Compound & Symmetry & Functional & Polycrystalline shear modulus in the Voigt-Reuss-Hill approximation [GPa] & E$_{VRH}$ [GPa] & C11 [GPa] & C12 [GPa] & C13 [GPa] & C33 [GPa] \\
\hline
tetragonal Ir-In-Al compound Ir$_{2}$InAl & #123 & MACE-MPA-0 (machine-learned potential) & 82.92 & 221.1 & 373.9 & 108.8 & 184.8 & 282.3 \\